r2SCAN predicts that L10 MnPd (P4/mmm) (-2.25% uniaxial strain along [110], other dimensions held) has a magnetization M of 0.00 μB per atom.